{"formula": "amorphous Al2O3 with 7.2 OH per 100 Å² of surface", "case": "bis(tert-butylimido)bis(dimethylamido)molybdenum adsorbed on a full inhibitor layer of bis(dimethylamino)dimethylsilane (bound by SiMe2(NMe2)2 + H* → SiC4H12N* + C2H7N; 1.8 per nm²), in-plane cell area 1.11 nm², pressure of the gas 10 Pa", "xc": "transition-state theory on HSE06-D3(BJ)//r²SCAN+rVV10", "remark": "not checked against measurements; crowded by its periodic images; one patch of a glass that a learned potential made; the slab has a lower form; with estimated vibrations", "log10 of the equilibrium fractional coverage by the intact molecule, ignoring reactions (250 °C)": -9.4}
{"formula": "(0001) face of beta-Si3N4 carrying 6.0 silicon-hydrogen bonds and 6.0 NH groups per square nanometre", "case": "Mo(CO)6 adsorbed, in-plane cell area 1.50 nm², pressure of the gas 10 Pa", "xc": "transition-state theory on HSE06-D3(BJ)//r²SCAN+rVV10", "remark": "not checked against measurements", "log10 of the equilibrium fractional coverage by the intact molecule, ignoring reactions (250 °C)": -7.8}
{"formula": "amorphous SiO2 with 4.1 OH per 100 Å² of surface", "case": "tetraisopropoxohafnium adsorbed on a full inhibitor layer of (dimethylamino)trimethylsilane (bound by SiMe3(NMe2) + H* → SiC3H9* + C2H7N; 2.8 per nm²), less one molecule per cell,, in-plane cell area 1.45 nm², pressure of the gas 10 Pa", "xc": "transition-state theory on HSE06-D3(BJ)//r²SCAN+rVV10", "remark": "not checked against measurements; crowded by its periodic images; one patch of a glass that a learned potential made; the slab has a lower form; with estimated vibrations", "log10 of the equilibrium fractional coverage by the intact molecule, ignoring reactions (250 °C)": -7.7}
{"formula": "clean (100) surface of TiN", "case": "tricarbonyl(1,3-cyclohexadiene)ruthenium adsorbed on a full inhibitor layer of acetylacetone (enol) (bound by Hacac → C5H7O2* + ½ H2; 3.4 per nm²), less one molecule per cell,, in-plane cell area 1.78 nm², pressure of the gas 10 Pa", "xc": "transition-state theory on optB88-vdW//r²SCAN+rVV10", "remark": "not checked against measurements; its electronic state is in doubt; with estimated vibrations", "log10 of the equilibrium fractional coverage by the intact molecule, ignoring reactions (250 °C)": -9.5}
{"formula": "clean W(110) surface", "case": "HfI4 adsorbed on a full inhibitor layer of 3-hexyne (bound by hexyne → C6H9* + ½ H2; 3.4 per nm²), less one molecule per cell,, in-plane cell area 1.48 nm², pressure of the gas 10 Pa", "xc": "transition-state theory on rev-vdW-DF2//r²SCAN+rVV10", "remark": "not checked against measurements; with estimated vibrations", "log10 of the equilibrium fractional coverage by the intact molecule, ignoring reactions (250 °C)": -8.4}
{"formula": "clean Ru(0001) surface", "case": "(2,4-dimethylpentadienyl)(ethylcyclopentadienyl)ruthenium adsorbed on a full inhibitor layer of aniline (bound by aniline → C6H6N* + ½ H2; 1.9 per nm²), in-plane cell area 1.57 nm², pressure of the gas 10 Pa", "xc": "transition-state theory on optB88-vdW//r²SCAN+rVV10", "remark": "not checked against measurements; with estimated vibrations", "log10 of the equilibrium fractional coverage by the intact molecule, ignoring reactions (250 °C)": -4.9}
{"formula": "amorphous TiO2 with 4.1 OH per nm²", "case": "tetrakis(dimethylamido)hafnium adsorbed on a full inhibitor layer of butanethiol (bound by BuSH + OH* → C4H9S* + H2O; 2.7 per nm²), less one molecule per cell,, 1.46 nm² cell, gas at 10 Pa", "xc": "transition-state theory on HSE06-D3(BJ)//r²SCAN+rVV10", "remark": "not checked against measurements; one patch of a glass that a learned potential made; with estimated vibrations", "log10 of the equilibrium fractional coverage by the intact molecule, ignoring reactions (250 °C)": -0.5}